* trigonal lutetium oxyselenide (space group P-3m1, trigonal), (11-20) facet, 3.7 Å slab: HSE12 ionization potential (IP) 5.79 eV
* monoclinic BaZrAs2O8 (space group C2/m, monoclinic), substitutional Y impurity at the Ba site (YBa), 1/4 substitution: SevenNet-l3i5 (machine-learned potential) substitution energy E_sub 0.18 eV